Calculations on Ti4MnFe3 [P4/mmm] with r2SCAN yield a field gradient Vzz (Mn) of 1.85 ×10²¹ V/m², a field gradient's asymmetry (Mn) of 0.00, a quadrupole coupling size (Mn) of 14.7 MHz and a highest NQR line (Mn) of 4.42 MHz.
With r2SCAN, we obtain for Y3InN [P6_3/mmc] a unscreened plasma energy of free electrons of 1.36 eV, a least unscreened plasma energy over polarisations of 1.26 eV, a lowest plasmon of 12.81 eV, a sunlight absorbed by an opaque piece of 53 %, a daylight through a 10 nm film of 35 % and a width of hyperbolic range of 0.00 eV.
With r²SCAN+rVV10, we obtain for Y6Ge2PTe3 [C2/m] a states at the Fermi level per eV per atom of its element (Y 4d) of 0.32, a states at the Fermi level per eV per atom of its element (Ge 4s) of 0.001, a states at the Fermi level per eV per atom of its element (Ge 4p) of 0.077, a states at the Fermi level per eV per atom of its element (P 3p) of 0.036, a states at the Fermi level per eV per atom of its element (Te 5s) of 0.001 and a states at the Fermi level per eV per atom of its element (Te 5p) of 0.048.
With r²SCAN+rVV10, we obtain for C12H8N2O4Se [C2/c] an electron mass (at 4° from [101]) of 1.6 m_e, an electron mass (at 21° from a) of 18 m_e and an electron mass (along b) of 35 m_e.
Calculations on BaCa2MgZn4 [R-3m] with r2SCAN yield an electrons per atom (filled shells, Ba 5p) of 6.0, a band centre from the Fermi level (filled shells, Ba 5p) of -14.04 eV, an electrons per atom (filled shells, Zn 3d) of 10 and a band centre from the Fermi level (filled shells, Zn 3d) of -7.32 eV.
Calculations on YRu2Al2B [P4/mmm] with r2SCAN yield a states at the Fermi level per eV per atom of its element (Y 4d) of 0.64, a states at the Fermi level per eV per atom of its element (Ru 4d) of 0.45, a states at the Fermi level per eV per atom of its element (Al 3p) of 0.25 and a states at the Fermi level per eV per atom of its element (B 2p) of 0.12.
Calculations on Ra2(NO3)(OH)3 [P-62m] with r2SCAN yield a mean electron mass of 7.60 electron masses.
Calculations on Sc2RuSi2 [P4/mbm] with r2SCAN yield a reflectance (450 nm) of 50 %, a reflectance (550 nm) of 45 %, a reflectance (633 nm) of 48 % and a reflectance (650 nm) of 48 %.
With r2SCAN, we obtain for La5Rh2Ga [I4/mcm] a mean Bader charge (La) of 1.05 e, a mean Bader charge (Rh) of -1.73 e and a mean Bader charge (Ga) of -1.80 e.
With r²SCAN+U, we obtain for FeAsO4 [Imma] an energy above hull of 13 meV/atom and a density of 4.04 g/cm³. In the lab, FeAsO4 (monoclinic, P21/c) shows a density of 4.32 g/cm³ (single crystal, specific gravity).
With r²SCAN+rVV10, we obtain for Mg(NH3)(H5BN)2 [P2_1/c] a field gradient Vzz (Mg) of -1.40 ×10²¹ V/m², a field gradient's asymmetry (Mg) of 0.94, a quadrupole coupling size (Mg) of 6.76 MHz and a highest NQR line (Mg) of 1.81 MHz.
Calculations on RbAgI2 [Cmcm] with HSE06 yield a theoretical band gap of 3.1 eV.
Calculations on Ce6PaO12 [R-3] with r²SCAN+U yield a sizes of spin moments (with spin-orbit coupling, Ce) of 0.77 μB and a net spin moment (with spin-orbit coupling) of 4.94 μB per formula unit.
Calculations on CsRhTe2 [R-3m] with r²SCAN+rVV10 yield an electron density of states mass of 0.93 m_e, an effective density of conduction states at 300 K of 2.3e+19 per cm³, a distance to the next conduction band of 0.95 eV, a hole mass of 1.0 m_e, a hole density of states mass of 5.9 m_e and an effective density of valence states at 300 K of 3.6e+20 per cm³.
With r2SCAN, we obtain for Gd4Zr3O12 [P1] an elastic constant (C24) of -1.9 GPa, an elastic constant (C25) of -5.1 GPa, an elastic constant (C26) of 9.2 GPa, an elastic constant (C34) of 23.3 GPa, an elastic constant (C35) of 1.4 GPa and an elastic constant (C36) of -7.7 GPa.
Calculations on DyTm5N6 [C2/m] with HSE06 (remark: 4f levels left out) yield a theoretical band gap of 1.0 eV.
With r2SCAN, we obtain for Ti3C2Sb [P6_3/mmc] a unscreened plasma energy of free electrons of 4.62 eV, a least unscreened plasma energy over polarisations of 2.76 eV, a lowest plasmon of 19.68 eV, a plasmonic quality −ε1/ε2 at 633 nm of 0.32, a sunlight absorbed by an opaque piece of 42 % and a daylight through a 10 nm film of 36 %.
With r²SCAN+rVV10, we obtain for C6H6AgLiN4 [P2_1/c] a shear modulus of 4.5 GPa, a Young's modulus of 11.9 GPa, a Poisson ratio of 0.33, a density of 1.87 g/cm³, a hydrostatic bulk modulus of 10.5 GPa and a universal anisotropy index of 2.6.
Calculations on FePt12In3 [P4/mmm] with r2SCAN yield a nearest neighbours (Fe–Pt) of 2.72 Å, a nearest neighbours (Pt–Pt) of 2.72 Å and a nearest neighbours (Pt–In) of 2.82 Å.
With r²SCAN+U+rVV10, we obtain for NiF4 [C2/m] an electron mass within layers of 3.7 m_e, an electron density of states mass of 2.0 m_e, an effective density of conduction states at 300 K of 6.9e+19 per cm³, a distance to the next conduction band of its spin of 1.38 eV, a distance to the conduction bottom of the other spin of 0.03 eV and a hole mass of 8.0 m_e.
Calculations on Th2RhB10 [Pbam] with r2SCAN yield a mean interband ε2 from 800 to 2500 nm of 24.
With r²SCAN+U, we obtain for Cu2NiV3(PO4)6 [P1] a shear modulus of 45.7 GPa, a Young's modulus of 123 GPa, a Poisson ratio of 0.35, a density of 3.56 g/cm³, a hydrostatic bulk modulus of 131 GPa and a universal anisotropy index of 1.3.
With r²SCAN shifted to the HSE06 gap, we obtain for CuCoPtS4 [Imma] a refractive index at long wavelengths of 3.55, an electronic permittivity of 12.6, a refractive index at 589 nm of 4.86, a birefringence at long wavelengths of 0.029, a birefringence at 589 nm of 0.192 and an onset of direct absorption at 1 per μm of 1.88 eV.
Calculations on TbCoH6 [R-3m] with r2SCAN yield a nearest neighbours (Co–H) of 1.50 Å and a nearest neighbours (Tb–H) of 2.38 Å.